Compound & Space group & Case & Functional & Remark & Result \\
\hline
bare Ru(0001) slab & - & reaction [C2H5O]* + Ru(tmm)(CO)3 → [C2H5O]Ru(tmm)(CO)2* + CO (Ru(tmm)(CO)3 = tricarbonyl(trimethylenemethane)ruthenium) at a full inhibitor layer of ethanol (bound by EtOH → C2H5O* + ½ H2; 5.7 per nm²), less one molecule per cell,, 1.57 nm² surface unit cell, gas-phase pressure of 10 Pa & transition-state theory on rev-vdW-DF2//r2SCAN+rVV10 & not checked against measurements; from a constrained structure, not a true saddle; the top may be a constrained point on the way into the layer; with estimated vibrations & Arrhenius activation energy of the reaction from the adsorbed state (250 °C) 0.58 eV; log10 of the rate constant of the reaction from the adsorbed state in s⁻¹ (250 °C) 6.5; log10 of the reverse rate constant in s⁻¹ (250 °C) 2.7; log10 of the reaction probability per collision (250 °C) -8.9 \\
isolated slab with 8 metal-atom layers built from bulk P21/c Hf$_{0.5}$Zr$_{0.5}$O$_2$ in the (011) orientation & - & Hf and Zr occupying alternate planes, relaxed in-plane cell vectors, as-cleaved areas used, adsorbate-free & HSE06 on r2SCAN+rVV10 geometries & not checked against measurements & surface energy (mean of both faces) 1.52 J/m2; energy relative to the bulk monoclinic (P21/c) phase 446.4 meV per cation; magnitude of the difference between its faces' vacuum levels 0.03 eV \\
amorphous In-Ga-Zn oxide (In:Ga:Zn = 1:4:1) & - & O atom (bonded to 2 Ga and 1 Zn; 2.65 Å from the defect) at an O vacancy (charge 0; the missing O was bonded to 1 In and 1 Ga; nearest metals Ga at 1.6 Å, In at 1.7 Å, Ga at 2.8 Å, Zn at 3.0 Å and Ga at 3.7 Å) & LAK on r2SCAN geometries & such values missed their lab check; a learned potential made the glass & quadrupole coupling C_Q of ¹⁷O 4.61 MHz \\
Cu$_2$O(100) (native Cu oxide model, 5.6 bridging OH/nm²) vs. methylated a-SiO$_2$ (SiOCH model, 2.8 Si-CH$_3$/nm² and 1.4 OH/nm²) & - & initial uptake of bis(ethylcyclopentadienyl)ruthenium after the inhibitor aniline (100 Pa; a layer with a one-molecule gap in each cell wherever it stays), at 10 Pa precursor & transition-state theory on optB88-vdW//r2SCAN+rVV10 (no better than guessing on published processes) & r2SCAN+rVV10 missed its lab check on sticking probabilities; first steps on ideal surfaces, not a film's selectivity; one patch of a glass that a learned potential made; the slab may have a lower form; this approach missed its lab check on selectivity; uptake on SiOCH is rough; uptake on oxidised Cu is rough & log10 of the uptake rate on oxidised Cu over that on SiOCH (250 °C) 1.5; log10 of the uptake rate on oxidised Cu over that on SiOCH (350 °C) 1.0 \\
gaseous SiHF⁺ & - & doublet, cation of: fluorosilylene & ωB97X-D3(BJ) & - & Hirshfeld charge on the Si atom 0.99 e; Hirshfeld charge on the H atom 0.08 e; Hirshfeld charge on the F atom -0.07 e; Hirshfeld spin population on the Si atom 0.74; Hirshfeld spin population on the H atom 0.19; Hirshfeld spin population on the F atom 0.07 \\
iridium (211) substrate carrying an adsorbed layer of atomic carbon & - & surface cell area 1.09 nm² & r2SCAN+rVV10//rev-vdW-DF2 & - & mean formation energy per adsorbate (0.9 per nm², against CH4(g) and H2(g)) 1.28 eV; mean formation energy per adsorbate (3.7 per nm², against CH4(g) and H2(g)) 1.47 eV; mean formation energy per adsorbate (5.5 per nm², against CH4(g) and H2(g)) 1.65 eV \\
Al & No. 225 & Ti_Al-N_i pair, 108-atom host supercell & r²SCAN & - & Ti-N distance (in the most stable configuration found) 4.34 Å \\
Gd-doped polar orthorhombic ZrO$_2$ (Pca2₁) with Gd on 6.25% of cation sites and charge-compensating vacancies on 1.56% of O sites & - & (111) film, ε$_{xx}$ = ε$_{yy}$ = +2%, single SQS cell (Zr$_{30}$Gd$_2$O$_{63}$) & r2SCAN+rVV10 & - & mean Born effective charge of Gd 4.05 e; mean Born effective charge of Zr 5.35 e; mean Born effective charge of O -2.67 e \\
CH$_2$CHCH adsorbed on the Cu (111) facet & - & - & optB88-vdW//rev-vdW-DF2 & the same calculation in rev-vdW-DF2 missed its lab check & formation energy (against CH4(g) and H2(g)) 3.89 eV \\
SiO$_2$(101) (α-cristobalite, single SiOH: 4.9 nm⁻²) & - & O atom (in Cl3HHfInO2; bonded to Hf and In) of the adsorbed product of the step In-O-H* + HfCl4 → In-O-HfCl3* + HCl (earlier: InMe3 binds at O-H and loses Me as CH4, then H2O replaces the grafted group's Me with OH, releasing CH4 (twice)), adsorbate coverage of 0.61 per nm² & PBEsol ΔSCF on r2SCAN+rVV10 geometries & its lab check passed, but had no case like this; the product may have lower forms & core-level O 1s binding energy (from the vacuum level of the adsorbate-free surface, calibrated to one measured line) 536.59 eV; core-level O 1s binding-energy shift (relative to the substrate's own line) -1.35 eV \\
Sc-doped wurtzite AlN with Sc on 16.7% of cation sites & - & zero stress, one Al$_{40}$Sc$_8$N$_{48}$ special quasirandom structure (SQS) & r2SCAN+rVV10 & - & volume per cation site 21.88 Å³; c/a ratio 1.571; mean internal parameter u 0.3872 \\
ferroelectric LiNbO3 & R3c & interstitial Zn & r2SCAN with HSE06 band edges & a lower state may be missing; a further charge may be stable & lowest stable charge 0.00 e \\
polar AbA BcB configuration of parallel bilayer MoSe$_2$ & - & stacking listed bottom to top, anions in uppercase, under an out-of-plane electric field D/ε0, positive pointing up, fixed atomic positions, step = top minus bottom vacuum potential, excluding the drop of the applied field itself & rev-vdW-DF2 & not checked against measurements & electrostatic potential step at 2 V/nm 2220.9 mV \\
amorphous In-Ga oxide (In:Ga = 3:1) & - & O atom (bonded to 2 In and 2 Ga; 3.83 Å from the defect) at an O vacancy (charge 0; the missing O was bonded to 1 In and 2 Ga; nearest metals Ga at 2.0 Å, In at 2.0 Å, Ga at 2.7 Å, Ga at 3.2 Å and In at 3.5 Å) & r²SCAN & such values missed their lab check; a learned potential made the glass & quadrupole coupling C_Q of ¹⁷O -1.92 MHz; field-gradient asymmetry η 0.23 \\
monoclinic ZrO$_2$ & - & Rh incorporated on the Zr sublattice, μ$_{tot}$(q = -1) = 0 μB, μ$_{tot}$(q = -2) = 1 μB & HSE06 & one charge is never the lowest (negative U); the host also self-traps holes; such energies were too low in their lab check & vertical emission energy if radiative (hole capture at charge -2) 2.65 eV; vertical photoionization energy (hole release from charge -1) 5.23 eV \\
an intermediate of the gas-phase ligand exchange CuI + Al(CH3)3 → Cu(CH3) + Al(CH3)2I & - & singlet, with both the old and the new bonds & PW6B95-D3(BJ)//ωB97X-D3(BJ) & not checked against measurements & enthalpy at 298 K relative to the separated reactants -133.2 kJ/mol \\